We ran HSE06 on a neutral P vacancy defect (site 1 of 2) in Ga$_{5}$AlP$_{2}$As$_{4}$ (P3m1, #156) (calculated in a cell of 36 atoms) and found that its calculated highest occupied to lowest unoccupied eigenvalue gap is 0.000 eV and its maximum atom-resolved spin moment is 0.123 μB.

We ran r2SCAN on GaAl$_{2}$PSb$_{2}$ (Cm, #8) and found that its m$_{e}$* is 0.24 mₑ.

We ran HSE06 on the (010) surface of CrSi2 (Fddd) (9.5 Å film) (remark: doubtful) and found that its work function Φ is 4.51 eV. In experiments on CrSi2 (P6222), the work function is 3.9 eV (approximate mid-value of reported values).

When a neutral Ag-on-Sc antisite (8-fold site) in Sc$_{4}$Ag$_{2}$CuAl (R$\bar{3}$m, #166) (calculated in a cell of 32 atoms) is calculated with HSE12s, the density of states within about 0.4 eV of the Fermi energy is 0.566 states/eV per atom.

When a SrVZnF$_{6}$(11$\bar{2}$0) slab (P312, #149) (film 10.8 angstroms in thickness) is calculated with r²SCAN+rVV10 (remark: doubtful: it includes the strain energy of another functional's geometry), the E$_{surf}$ is 0.80 J m⁻².

When a ZrBi(001) slab (P2$_{1}$3, #198) (film 8.6 angstroms in thickness) is calculated with r2SCAN, the work function Φ is 3.92 eV.

We ran MACE-MPA-0 (machine-learned potential) on BaCu$_{2}$In (P6$_{3}$/mmc, #194) and found that its heat of formation is -0.16 eV per atom.

We ran LDA on Hf2Pt9Sb (P4/mmm) and found that its density of states within about 0.4 eV of the Fermi energy is 0.405 states/eV per atom.